crystal, case, method, remark, result
gaseous SiH3(NHMe)⁺, "doublet, cation of: (methylamino)silane", ωB97X-D3(BJ), -, zero-point energy 2.123 eV
gaseous InMe(tBu)⁺, "singlet, cation of: (tert-butyl)(methyl)indium", ωB97X-D3(BJ), -, zero-point energy 4.283 eV
gaseous Mo(SiMe3)F5, name: pentafluoro(trimethylsilyl)molybdenum, ωB97X-D3(BJ), the neutral has a lower form, zero-point energy 3.392 eV
gaseous NbI3⁺, "doublet, cation of: niobium triiodide", ωB97X-D3(BJ), -, zero-point energy 0.062 eV
gaseous MoOCl, name: chlorooxomolybdenum, ωB97X-D3(BJ), -, zero-point energy 0.100 eV
gaseous MnH(CO)4⁺, "quartet, cation of: tetracarbonylhydridomanganese", ωB97X-D3(BJ), a ground state's spin is unsure, zero-point energy 1.021 eV
gaseous Ru(dmbd)(CO)2⁺, "doublet, cation of: dicarbonyl(2,3-dimethylbutadiene)ruthenium", ωB97X-D3(BJ), -, zero-point energy 4.405 eV
gaseous TaCl(NH2)⁺, "triplet, cation of: amidochlorotantalum", ωB97X-D3(BJ), a ground state's spin is unsure, zero-point energy 0.709 eV; lowest harmonic wavenumber 110 cm-1; highest harmonic wavenumber 3581 cm-1
gaseous P(SH)2⁺, "singlet, cation of: bis(sulfanyl)phosphorus", ωB97X-D3(BJ), -, zero-point energy 0.591 eV; lowest harmonic wavenumber 215 cm-1; highest harmonic wavenumber 2707 cm-1
gaseous HfCl2(NH3)⁺, "doublet, cation of: amminedichlorohafnium", ωB97X-D3(BJ), -, zero-point energy 1.105 eV; lowest harmonic wavenumber 35 cm-1; highest harmonic wavenumber 3518 cm-1
gaseous GeMe3I⁻, "doublet, in loosely held pieces, anion of: iodotrimethylgermane", ωB97X-D3(BJ), -, zero-point energy 2.988 eV
gaseous Si(SH)4⁻, "doublet, anion of: tetrakis(sulfanyl)silane", ωB97X-D3(BJ), -, zero-point energy 1.058 eV
gaseous IF2, name: iodine difluoride, ωB97X-D3(BJ), -, zero-point energy 0.077 eV
gaseous NiClBr⁺, "quartet, cation of: bromochloronickel", ωB97X-D3(BJ), a ground state's spin is unsure, zero-point energy 0.049 eV
gaseous ReH⁺, "sextet, cation of: rhenium monohydride", ωB97X-D3(BJ), -, zero-point energy 0.131 eV; harmonic wavenumber 2118 cm-1
gaseous PbBr2⁺, "doublet, cation of: lead dibromide", ωB97X-D3(BJ), -, zero-point energy 0.033 eV
gaseous SiH3(vinyl), name: vinylsilane, ωB97X-D3(BJ), -, zero-point energy 1.839 eV
gaseous HfCp(OMe)3, name: (cyclopentadienyl)trimethoxohafnium, ωB97X-D3(BJ), -, zero-point energy 5.702 eV
gaseous ClO3F, name: fluorotrioxochlorine, ωB97X-D3(BJ), -, zero-point energy 0.450 eV; lowest harmonic wavenumber 417 cm-1; highest harmonic wavenumber 1375 cm-1
gaseous ZnEt(vinyl), name: ethyl(vinyl)zinc, ωB97X-D3(BJ), -, zero-point energy 2.897 eV
gaseous PO2F⁺, "doublet, cation of: fluorodioxophosphorus", ωB97X-D3(BJ), -, zero-point energy 0.277 eV
gaseous InH3(NCMe), name: (acetonitrile)trihydridoindium, ωB97X-D3(BJ), -, zero-point energy 1.772 eV
gaseous ZrF4(NMe3), name: tetrafluoro(trimethylamine)zirconium, ωB97X-D3(BJ), -, zero-point energy 3.605 eV
gaseous SiOClBr, name: bromochlorooxosilicon, ωB97X-D3(BJ), -, zero-point energy 0.189 eV